DFT results

Ru5Al2 in R-3m, rhombohedral by SevenNet-0 (machine-learned potential) => c11 204.6 GPa, c12 272.5 GPa, c13 154.5 GPa, c33 194.4 GPa, c44 18.26 GPa
BaPdF6 (barium hexafluoropalladate) in Fm-3m, cubic by SevenNet-0 (machine-learned potential) => c11 46.88 GPa, c12 12.44 GPa, c44 -4.54 GPa
AgAuSn in I4mm by SevenNet-0 (machine-learned potential) => c11 70.62 GPa, c12 67.28 GPa, c13 68.83 GPa, c33 126.5 GPa, c44 -0.59 GPa
YZrAl in P4/nmm by MACE-MPA-0 (machine-learned potential) => c11 71.27 GPa, c12 71.08 GPa, c13 51.12 GPa, c33 108.1 GPa, c44 26.66 GPa